First-principles data

Within r²SCAN, Bi₄O₅Br₂ (P2₁) is found to have an average Bi Bader charge of 1.90 e, an average O Bader charge of -1.24 e and an average Br Bader charge of -0.71 e.
Within r²SCAN+rVV10, Ba4P3 (Pbam) is found to have an average Ba Bader charge of 1.27 e and an average P Bader charge of -1.69 e.
Na2FeO4 (Cmcm) was studied in r²SCAN+U, where its average Na Bader charge equals 0.90 e, its average Fe Bader charge equals 1.88 e and its average O Bader charge equals -0.92 e.
Within r²SCAN, Ba3Zn2Sn3 (Cmcm) is found to have an average Ba Bader charge of 1.22 e, an average Zn Bader charge of -0.30 e and an average Sn Bader charge of -1.03 e.
PbCe4S8 (C2/m) was studied in r²SCAN+rVV10, where its average Pb Bader charge equals 1.14 e, its average Ce Bader charge equals 1.96 e and its average S Bader charge equals -1.12 e.
Within r²SCAN+rVV10, CsSb2Cl7 (P-1) is found to have an average Cs Bader charge of 0.89 e, an average Sb Bader charge of 1.70 e and an average Cl Bader charge of -0.61 e.
V₂K₄O₅S₂ (C2/m) was studied in r²SCAN, where its average K Bader charge equals 0.86 e, its average V Bader charge equals 2.08 e, its average O Bader charge equals -1.09 e and its average S Bader charge equals -1.08 e.
Within r²SCAN+rVV10, SrPb3I8 (R-3m) is found to have an average Sr Bader charge of 1.53 e, an average Pb Bader charge of 1.00 e and an average I Bader charge of -0.57 e.